Within GGA-PBEsol, the band of the rock of CH2 bonded to C and N (mixed with the rock of CH3 bonded to C; the lower in wavenumber of 2 such; 2 modes per cell) at the reacting site after the step O-SiMe3* + SiH2(NEt2)2 → O-SiH2(NEt2)* + SiMe3(NEt2) (earlier: SiMe3(NMe2) binds at O-H and loses NMe2 as HNMe2) on (101)-oriented alpha-cristobalite SiO2 with 4.9 Q3 Si-OH surface sites per nm² (1.6 nm² surface cell) (remark: not checked against measurements; the product may have lower forms) is found to have an IR intensity per cell with the field normal to the surface of 4.7 km/mol.